PBEsol on HSE06 geometries gives the Te_Si defect in Si (charge +1, spin 1/2, about Td symmetry, nucleus: Si with 4 Si at 2.35 to 2.36 Å, 5.76 Å from the atom with the most spin, mean of 12 alike) (remark: probably depends on the cell's size; sensitive to the k-mesh; the isotropic part lacks core polarization) an isotropic ²⁹Si hyperfine parameter A_iso of -17.1 MHz and an anisotropic ²⁹Si hyperfine constant b (A∥ = a + 2b) of -0.24 MHz.